DFT results

Q: What does r²SCAN+U+rVV10 give for Na3In3VCl8 [R-3m]?
A: The saturation magnetisation μ_0M_s is 0.087 T.

Q: What does DFT (r2SCAN) give for FeCo4Ni8 [C2/m]?
A: The saturation magnetisation μ_0M_s is 1.33 T and the spin polarization at the Fermi level is -67 %.

Q: What does DFT (r2SCAN) give for La12Co5Bi [Immm]?
A: The saturation magnetisation μ_0M_s is 0.006 T and the spin polarization at the Fermi level is 3 %.

Task: estimate the r²SCAN+U result for Np(BF4)3 [P6_3/m].
Answer: saturation magnetisation μ_0M_s 0.22 T

Task: estimate the DFT (r2SCAN) result for Am(BF4)2 [C2/m].
Answer: saturation magnetisation μ_0M_s 0.63 T

Q: What does r²SCAN+rVV10 give for TlBaPuCl6 [P-31c]?
A: The saturation magnetisation μ_0M_s is 0.19 T.

Task: estimate the DFT (r2SCAN) result for SrAg3Rh4O12 [Im-3].
Answer: saturation magnetisation μ_0M_s 0.041 T and spin polarization at the Fermi level -55 %

Task: estimate the r²SCAN+rVV10 result for CuS2BrO8 [C2/m].
Answer: saturation magnetisation μ_0M_s 0.003 T and spin polarization at the Fermi level -2 %